Calculations on the gas-phase dissociative electron attachment e⁻ + ZnCl(OCH2CF3) → ZnCl + OCH2CF3⁻ with ωB97M-V//ωB97X-D3(BJ) (remark: not checked against measurements) yield a minimum energy thermochemically required for the reaction at 0 K of 1.26 eV.
Calculations on the gas-phase dissociative ionization e⁻ + W(O)H2 → W(O)H + H⁺ + 2 e⁻ with B2GP-PLYP-D3(BJ)//ωB97X-D3(BJ) (remark: not checked against measurements) yield a minimum energy thermochemically required for the reaction at 0 K of 16.87 eV.
With CCSD(T)//ωB97X-D3(BJ), we obtain for the dissociative (e,2e) reaction of gas-phase CClBr₂ leading to neutral CClBr and the Br⁺ ion (remark: not checked against measurements) a minimum energy thermochemically required for the reaction at 0 K of 13.84 eV.
Calculations on the H⁻ + GaHBr⁺ ion-pair channel of gas-phase GaH₂Br under electron impact with PBE0-D3(BJ)//ωB97X-D3(BJ) (remark: not checked against measurements) yield a minimum energy thermochemically required for the reaction at 0 K of 9.99 eV.
Calculations on the gas-phase dissociative ionization e⁻ + dmbd → CH3CCH2⁺ + CH3CCH2 + 2 e⁻ (parent molecule: 2,3-dimethyl-1,3-butadiene) with PBE0-D3(BJ)//ωB97X-D3(BJ) yield a minimum energy thermochemically required for the reaction at 0 K of 11.99 eV.
With B2GP-PLYP-D3(BJ)//ωB97X-D3(BJ), we obtain for the gas-phase DEA reaction Ir(O)H₂ + e⁻ → IrH₂⁻ + O (remark: not checked against measurements; a ground state's spin is unsure) a minimum energy thermochemically required for the reaction at 0 K of 3.67 eV.
Calculations on the gas-phase ion-pair formation e⁻ + MoCl(NCMe) → MoCl⁻ + MeCN⁺ + e⁻ (NCMe: acetonitrile) with CCSD(T)//ωB97X-D3(BJ) (remark: not checked against measurements; a ground state's spin is unsure) yield a minimum energy thermochemically required for the reaction at 0 K of 12.33 eV.
With r2SCAN-D4//ωB97X-D3(BJ), we obtain for the gas-phase dissociative electron attachment e⁻ + Cu(NH2)(acac) → Cu(NH2)⁻ + acac (acac: acetylacetonato) (remark: not checked against measurements) a minimum energy thermochemically required for the reaction at 0 K of 2.79 eV.
Calculations on the dissociative (e,2e) reaction of gas-phase IF₅ leading to neutral IF₄ and the F⁺ ion with r2SCAN-D4//ωB97X-D3(BJ) (remark: not checked against measurements) yield a minimum energy thermochemically required for the reaction at 0 K of 21.27 eV.
Calculations on the gas-phase DI channel e⁻ + ReO₃Br → 2e⁻ + ReO₂Br⁺ + O with B2GP-PLYP-D3(BJ)//ωB97X-D3(BJ) (remark: not checked against measurements) yield a minimum energy thermochemically required for the reaction at 0 K of 15.68 eV.
Calculations on the dissociative (e,2e) reaction of gas-phase AsH₂ leading to neutral AsH and the H⁺ ion with r2SCAN-D4//ωB97X-D3(BJ) (remark: not checked against measurements) yield a minimum energy thermochemically required for the reaction at 0 K of 16.54 eV.
With r2SCAN-D4//ωB97X-D3(BJ), we obtain for the gas-phase dissociative ionization e⁻ + Si(NEtMe)(OMe)3 → Si(NEtMe)(OMe)2⁺ + OCH3 + 2 e⁻ (remark: not checked against measurements) a minimum energy thermochemically required for the reaction at 0 K of 10.58 eV.